ordered NiP0.5As0.5 (P-6m2, #187), ε_biax = +1% in the (0001) plane | LDA | atomic volume: 13 Å³/atom
CdI2-type iron(II) iodide, ε_biax = -1.5% in the (0001) plane | rev-vdW-DF2 | computed E_gap: 0.0 eV
SnSi5C6 (C2) | r²SCAN | electron effective mass m*: 0.29 m_e
Nb3RuCN2 (I4mm, #107), external pressure of 2 GPa | LAK | computed E_gap: 0.0 eV
moganite (SiO2) (C2/c), +2% uniaxial strain along [001] | r²SCAN | hole effective mass (harmonic mean over directions): 3.155 m_e | strain-induced change in total energy: 0.573 meV atom⁻¹ | tension-positive uniaxial stress: 1.102 GPa
Ga4TeSeS2 (P3m1) | LDA | atomic volume: 23 Å³/atom
La2PN (P4/mmm, #123), cell parameters taken from Y2PN | WC | mean density of states in a window of roughly ±0.2 eV centred on EF: 0.233 states/eV per atom | mean magnitude of the group velocity on the Fermi surface: 3.225 10⁵ m/s
HfVS4 (P-4m2, #115) | GGA-PBEsol | magnetic moment: 0.2 μ_B/atom
La2LuScO6 (P-6m2, #187) | GGA-PBEsol | elastic Debye temperature θD: 412.7 K
RuCo2Cu (Cm, #8), ε_biax = -1.5% in the (100) plane | GGA-PBE (remark: doubtful) | mean density of states in a window of roughly ±0.2 eV centred on EF: 1.083 states/eV per atom | ⟨σ∥⟩ (tension positive): -7.422 GPa
LaCN2Cl (P21/m, #11), ε_biax = +4.5% in the (001) plane | optB88-vdW | electron effective mass m*: 3.57 m_e
LiLaMn2F8 (I422, #97) | r²SCAN | highest spin magnetic moment among all atomic sites: 4.640 μB
ordered Sc0.5In0.5N (P3m1, #156) | GGA-PBEsol | electron effective mass m*: 0.20 m_e
Ti2W3 (Fmmm) | r²SCAN | density: 13.45 g/cm3 | average nearest-neighbour interatomic distance: 2.727 Å | unit cell dimension a: 3.173 Å | length of lattice vector b: 4.511 Å | c lattice constant: 22.34 Å | Ti-site bond length averaged over the 8 nearest neighbours: 2.753 Å
ordered BaZr0.5Ti0.5O3 (Pmm2, #25), relaxed from a Pmm2 structure | GGA-PBEsol | atomic volume: 14 Å³/atom
HfSi5N8 (R-3m, #166) | GGA-PBEsol | electron effective mass m*: 0.45 m_e